PET-MAD-S 1.6 (machine-learned potential) run on Sr-Mg-Ag-Ga compound Sr2MgAg4Ga3 in P-4m2, #115, neutral magnesium antisite on the gallium site (5-fold site), 30-atom supercell, elemental reference states finished: defect formation enthalpy ΔH_f = 0.61 eV
LDA run on Ga3PAs2 in C2221, neutral P-on-As antisite (site 2 of 2), 24-atom cell, from the pure elements (remark: doubtful: it includes the strain energy of another functional's geometry) finished: defect formation enthalpy ΔH_f = -0.07 eV
PET-MAD-S 1.6 (machine-learned potential) run on ScAgGa in P31m, neutral Sc-on-Ga antisite, 27-atom cell, from the pure elements finished: defect formation enthalpy ΔH_f = 0.35 eV
MS-PBEl run on LiTiNO in Pmmn, neutral Li vacancy, 32-atom cell, from the pure elements (remark: doubtful: it includes the strain energy of another functional's geometry) finished: defect formation enthalpy ΔH_f = 3.76 eV